Calculated properties

Crystal; Symmetry; Case; Method; Remark; Result
interstitial F in amorphous In-Ga oxide (In:Ga = 3:1); -; -; HSE06 (relaxed in HSE06); "a learned potential made the glass; not checked against measurements; a lower hop is often missed; one hop doesn't show how mobile it is"; standard deviation over sites of the lowest single-hop barrier for F migration, charge -1 0.44 eV
amorphous In-Zn mixed oxide with a molar In-to-Zn ratio of 1:2; -; "Zn atom (bonded to 4 O; 3.78 Å from the defect) at two interstitial H from a split H2 (charge 0; as one H on metal and a hydroxyl; the metals nearest to either H are Zn at 1.6 Å, Zn at 2.4 Å, Zn at 2.4 Å, Zn at 2.5 Å and In at 2.6 Å)"; LAK on r²SCAN geometries; "such values missed their lab check; a learned potential made the glass"; ⁶⁷Zn NMR quadrupolar coupling parameter C_Q 37.4 MHz
gaseous SnCl2(NMe3); -; name: dichloro(trimethylamine)tin; binary-encounter-Bethe (BEB) theory on G0W0 levels//ωB97X-D3(BJ); not checked against measurements; "total electron-impact ionization cross section at 70 eV 22.8 Å²; total electron-impact ionization cross section at 100 eV 21.7 Å²; total electron-impact ionization cross section at 200 eV 16.7 Å²; total electron-impact ionization cross section at 500 eV 9.51 Å²; total electron-impact ionization cross section at 1000 eV 5.70 Å²"
Be_W in a-W₆₄B₂₀N₁₆; -; site average; DFT-r2SCAN; a learned potential made the glass; "on-site magnetic moment of Be 0 Bohr magnetons; nearest-neighbor distance of Be 1.86 Å"
O vacancy with 2 H atoms added near the interface between HfO₂ and Si(001); -; 1.1 Å deep in a-HfO₂ from interface 1 (top (001) surface of Si); TASK; "one site in one model; one charge is only metastable; the same calculation in HSE06 missed its lab check"; "ε(+2/+1) − E_VBM, Si 1.74 eV; ε(+1/0) − E_VBM, Si -0.37 eV"
the gas-phase ligand exchange SnCl4 + BBr3 → SnBrCl3 + BBr2Cl; -; -; ωB97X-D3(BJ); -; "length of the reacting Sn–Cl bond in the first reactant 2.28 Å; Mayer bond order of the reacting Sn-Cl bond in the first reactant 1.04; Hirshfeld charge of Sn in the first reactant 0.56 e; B–Br interatomic distance for the bond undergoing reaction in the second reactant 1.89 Å; BO_Mayer(B–Br) of the reacting bond in reactant 2 1.38; net atomic charge of B in the second reactant from Hirshfeld analysis 0.09 e"
2H-MoS₂ (P63/mmc) substitutionally doped with arsenic to 5.8×10²⁰ cm⁻³ (1.56% of the sulfur sites); -; layered bulk, neutral dopants in a periodic supercell, undoped r2SCAN+rVV10 lattice parameters, without SOC; TASK on r²SCAN+rVV10 geometries; "not checked against measurements; the band edge that is followed isn't the host's outermost in this method"; calculated Eg (undoped host) 1.225 eV
the aqueous cleavage of the Ti-O bond of Ti(OH)2F-OTi(OH)3 (a cluster model of TiO2) by HF with H3O⁺; -; 3 further explicit waters, etchant at 1 mol/L, its parts already together, a path on which the metal first binds the new group; ωB97M-V/SMD//B3LYP-D4; "this method missed its lab check; the metal has fewer neighbors than in many solids, so may react far more easily than its film; the metal may hold too few waters; ωB97M-V's barriers on metals are below measured ones; forms with a further bridge, which can be much lower, were left out"; "gas-phase electronic contribution to the activation free energy at 25 °C 95.9 kJ mol⁻¹; solvation contribution to the Gibbs free energy of activation (implicit solvent, 25 °C) -53.5 kJ mol⁻¹; zero-point energy contribution to the Gibbs free energy of activation at 25 °C 8.8 kJ mol⁻¹; ΔH‡_thermal (25 °C, excl. ZPE) -3.7 kJ mol⁻¹; entropic contribution (−TΔS‡) to the Gibbs free energy of activation at 25 °C 6.6 kJ mol⁻¹"
protolytic elimination of HF from RuH(O)F₃ + H₂ to form RuH₂(O)F₂ in the gas phase; -; -; r²SCAN-D4//ωB97X-D3(BJ); "the same calculation in ωB97M-V missed its lab check on transition metals' reaction enthalpies; a species has a lower, rearranged form"; enthalpy change from reactants to products at 298 K -19.4 kJ mol⁻¹
Mo(110)(2×1)-O at half-monolayer coverage, threefold-hollow sites; -; one impact of a neutral 50 eV Ar atom, incidence 0° from the normal, target 0.1 Å from the outermost atom, O, straight path 0.10 Å from O elevated 1.1 Å above the top and 1.65 Å from Mo at the top, T_slab = 0 K, at the projectile's maximum-force instant; PBEsol on r²SCAN geometries; "not checked against measurements; one trajectory, not a mean"; relative potential energy (reference: substrate at rest, projectile far from the surface) 18.93 eV
Ni_i in amorphous LaAlO₃; -; net charge 0, mean of per-cell minimum-energy sites; DFT-r2SCAN; a learned potential made the glass; "atoms-in-molecules (AIM) charge on Ni 0.05 e; spin moment of the whole cell (N↑ − N↓) 0.0 Bohr magnetons"
SiHCl₃ adsorbate on delta-Ni₂Si(100) indexed with b < a < c, Ni termination, precovered with Cl at 5.7 nm⁻²; -; slab area 1.05 × 10⁻¹⁴ cm² per cell; rev-vdW-DF2; "this method missed its lab check on clean surfaces; an adsorbed state may be short-lived; it may split as it lands"; ΔΔE_ads vs. clean surface (positive = weaker binding) 0.65 eV
reaction Ni(tmeda)Cl2* → Ni(tmeda)Cl* + Cl* on Al-terminated Ni2Al3(10-11); -; tmeda: tetramethylethylenediamine; harmonic transition-state theory on RPBE//rev-vdW-DF2; "may be bound too weakly, as this method favours another spin; it probably has a faster way to split"; "log10 of the forward rate constant in s⁻¹ at 200 °C 12.4; log10 of the forward rate constant in s⁻¹ at 300 °C 12.4; log10 of the forward rate constant in s⁻¹ at 400 °C 12.4; common logarithm of the rate constant of the back reaction in s⁻¹ per site, at 300 °C and unit coverages 5.1; log10 of the reactive sticking probability at 300 °C 0.0"
orthorhombic YSi; Cmcm, #63; defect pair of a missing Y atom and a C interstitial defect, in a hole beside the vacant site; RPBE + defect scattering theory; "not checked against measurements; probably only metastable against splitting into two defects"; Δρ0,avg/c in the dilute limit 93.9 μΩ cm per at.%
AlN; -; C interstitial defect, charge +1, Cs symmetry, local vibrational mode: the only one, mainly a stretch of N-C; HSE06 at r²SCAN's lattice; -; harmonic wavenumber 1820 cm^-1
reaction Co(iPr-dad)2(g) + 2 SiCl4(g) + 2 H2(g) → CoSi2(s) + 6 C2H4(g) + 4 HCN(g) + 8 HCl(g); -; iPr-dad: 1,4-diisopropyl-1,4-diazabutadiene; ωB97M-V with measured sublimation enthalpies and rev-vdW-DF2's formation energy of the solid; this method missed its lab check; reaction enthalpy at 298 K 13.80 eV
Si dangling bond (Si₂Ge back-bonds) near the interface of SiO₂ with Si₀.₇₅Ge₀.₂₅(110) strained to the Si lattice; -; 0.8 Å into the Si0.75Ge0.25 from interface 2, total charge +1, reaction: Si-H → bare Si + H in a nearby bond; DFT-r2SCAN; "one path at one site in one model; the same calculation in HSE06 missed its lab check"; ETS relative to neutral passivated site + hole at Si₀.₇₅Ge₀.₂₅ VBM 2.55 eV
a shorted capacitor of polar (Pca21) Hf0.5Zr0.5O2 (001) between HfN(001) electrodes; -; 8 cation planes thick, ordered alloy, rock-salt HfN strained to fit the film, abrupt single-domain model, polarization counted from cubic fluorite, planes counted from the interface that the polarization points away from; r²SCAN+rVV10; "not checked against measurements; the film became distorted at an interface"; "out-of-plane polar displacement of cations relative to anions in cation layer 2 0.32 Å; out-of-plane polar displacement of cations relative to anions in cation layer 3 0.23 Å; out-of-plane polar displacement of cations relative to anions in cation layer 4 0.25 Å; out-of-plane polar displacement of cations relative to anions in cation layer 5 0.25 Å; out-of-plane polar displacement of cations relative to anions in cation layer 6 0.24 Å; out-of-plane polar displacement of cations relative to anions in cation layer 7 0.24 Å"
fluorinated wurtzite ZnO(10-10), with 11.9 F per nm²; -; ligand transfer F* + SiI(CH3)3 → I* + SiF(CH3)3, which hands I to a top Zn atom (originally bonded to 4 F and 1 O), 1.34 nm² cell; transition-state theory on rev-vdW-DF2//r²SCAN+rVV10; "r2SCAN+rVV10 missed its lab check on barriers; a higher saddle may lie on the way; the surface is metastable, as it has a lower form"; "lg(k/s⁻¹) at 150 °C, reactant already adsorbed 8.9; lg(k/s⁻¹) at 250 °C, reactant already adsorbed 9.7; lg(k/s⁻¹) at 350 °C, reactant already adsorbed 10.2"
amorphous indium gallium zinc oxide with an atomic ratio of In:Ga:Zn = 1:3:6; -; Ga atom (bonded to 4 O at 1.83 to 1.87 Å) (the lower in coupling of 2 such), quenched, defect-free, sample ID 7; r²SCAN with semicore states; "such values missed their lab check; a learned potential made the glass"; ⁷¹Ga quadrupolar coupling constant C_Q -8.1 MHz
SiO₂ on 4H-SiC(0001) and (000-1); -; "C atom (bonded to 1 H at 1.10 Å and 3 Si at 1.86 to 1.87 Å; bonded to the added H; 1.0 Å into the 4H-SiC from the interface at the Si face (0001) of 4H-SiC) at a Si vacancy with added 2 H (charge 0; 3.0 Å into the 4H-SiC from the interface at the Si face (0001) of 4H-SiC) in a stack"; r²SCAN ΔSCF on HSE06 geometries; "atoms' shifts narrowly missed their lab check; one small model of the interface"; C 1s XPS chemical shift from the mean binding energy in the defect-free 4H-SiC interior 0.37 eV
Sc–O bond cleavage in Sc(OH)F(H₂O)-OSc(OH)₂(H₂O) (a cluster model of Sc₂O₃) by HCl in aqueous solution; -; pathway with the new ligand coordinating to the metal first, 3 additional explicit waters, preformed etchant complex at 1 mol/L; r²SCAN-D4/SMD//B3LYP-D4; "this method missed its lab check; the change with temperature is unreliable; the metal has fewer neighbors than in many solids, so may react far more easily than its film; the metal may hold too few waters; ωB97M-V's barriers on metals are below measured ones; forms with a further bridge, which can be much lower, were left out"; log10(k_Eyring/s⁻¹) per bond at 80 °C with 1 mol/L pre-associated etchant 5.7
orthorhombic YCoSi₂; Cmcm, #63; no grain boundaries, completely diffuse surface scattering, orientation average; r²SCAN + spin-orbit coupling + a Boltzmann size-effect model; "not checked against measurements; its bulk resistivity comes from a calculation that missed its lab check"; "resistivity at 295 K for a film thickness of 5 nm 56.8 micro-ohm cm; resistivity at 295 K for a film thickness of 10 nm 46.9 micro-ohm cm; resistivity at 295 K for a film thickness of 20 nm 41.9 micro-ohm cm; resistivity at 295 K for a film thickness of 50 nm 39.2 micro-ohm cm"
atomic Al adsorbed on Al/Co-terminated CoAl(110) precovered with 7.7 Al(CH3) per nm²; -; slab area 0.91 × 10⁻¹⁴ cm² per cell; rev-vdW-DF2; -; "ΔΦ (after minus before adsorption) 0.08 eV; highest adsorbate normal-mode frequency (harmonic approximation) 286 cm^-1"
the aqueous conversion of [Ba(C4H5O6)(H2O)8]⁺ (tricapped trigonal prismatic, singlet, ligand bound by 1 carboxyl O, protonated at alcohol O ×2 and carboxyl O) to [Ba(C4H5O6)(H2O)6]⁺ (tricapped trigonal prismatic, singlet, ligand bound by 2 alcohol OH and 1 carboxyl O, protonated at carboxyl O and coordinated alcohol O ×2); -; "balanced by liquid water; ligand, in any protonation state: L-tartrate"; PBE0-D3(BJ)/SMD//B3LYP-D4 with no outer waters; not checked against measurements; standard Gibbs energy difference (products − reactants) at 25 °C 9.3 kJ mol⁻¹
uncovered (0001) face of ruthenium; -; band of the C-H stretch of CH3 bonded to three Ru (one mode per cell) at the reacting site after the step AlMe2(OiPr) → AlMe(OiPr)* + Me*, computational cell 1.0 nm² in area; r²SCAN+rVV10; the product may have lower forms; "avg. bond length (stretching bonds) 1.116 Å; Cartesian harmonic force constant k coupling the two atoms along their bond 24.9 eV/Å²"
one Zr atom on free-standing monolayer 1H-MoTe2 with O in place of one Te of the upper face; -; where it lands from above; r²SCAN+rVV10; the spin state depends on the k-mesh; "Zr magnetic moment (Hirshfeld) 0.16 Bohr magnetons; spin moment of the whole cell (N↑ − N↓) 2 Bohr magnetons"
the aqueous cleavage of the Si-Si bond of Si(SiH3)(SnH3)(OH)-SiH3 (a cluster model of SiGeSn) by HF2⁻; -; 3 further explicit waters, etchant at 1 mol/L, associative path; r²SCAN-D4/SMD//B3LYP-D4; this method missed its lab check; "free energy of intermediate 1 (adduct) at 25 °C with respect to the separated reactants 20.7 kJ mol⁻¹; Gibbs energy of the 2nd intermediate with respect to the infinitely separated reactants at 25 °C (bond ruptured, new group attached to the centre) 68.5 kJ mol⁻¹; free energy of the third activated complex (H transfer) relative to the sum of the individual reactant free energies at 25 °C 65.3 kJ mol⁻¹"
amorphous In-Zn oxide (In:Zn = 5:1); -; "In atom (neighbours O at 2.06, 2.10, 2.12, 2.14 and 2.32 Å; nearest metal In at 3.16 Å; 2.47 Å from the defect) at an O vacancy (charge +2; the missing O was bonded to 3 In; nearest metals In at 2.3 Å, In at 2.5 Å, In at 2.8 Å, In at 3.2 Å and In at 3.2 Å)"; HSE06 ΔSCF on r²SCAN geometries; "not checked against measurements; a learned potential made the glass; without the cell's charged background, about 0.2 eV higher per unit of positive charge"; ΔBE(In 3d) relative to the In mean in the defect-free film 0.66 eV
MoO₂Br₂* + H* -> MoO₂Br* + HBr* on Mo/Si-terminated tetragonal MoSi₂ (110); -; -; optB88-vdW//rev-vdW-DF2; "the same calculation in rev-vdW-DF2 missed its lab check; the saddle is mainly another motion than the bond's breaking"; activation barrier with respect to the separately adsorbed reactants 1.55 eV
hydroxylated α-Al2O3(0001), with 15.3 bridging OH per nm²; -; "O atom (in CH3AlClO3; bonded to O and C; accepting an H bond from O) of the adsorbed product of the step O-AlMeCl* + O3 → O-AlCl(CH2-OOOH)* (earlier: AlMe2Cl monomer binds at O-H and loses Me as CH4), coverage 0.73 per nm²"; r²SCAN+rVV10; the product may have lower forms; "length of the O–O bond 1.42 Å; length of the O–C bond 1.48 Å; accepted H-bond length (H···acceptor, O donor) 1.85 Å; vertical offset Δz from the highest non-H atom of the pre-adsorption surface 2.7 Å"
ferroelectric LiNbO₃; R3c, #161; F interstitial defect, growth conditions chosen to minimise the dopant's formation energy, F chemical potential -3.11 eV referenced to the element; r²SCAN with HSE06 band edges; "a lower state may be missing; not checked against measurements"; "defect formation energy at the valence band maximum (q = +4) -3.31 eV; defect formation energy at the valence band maximum (q = 0) 3.63 eV; defect formation energy at the valence band maximum (q = -1) 5.27 eV; midgap formation energy 2.76 eV"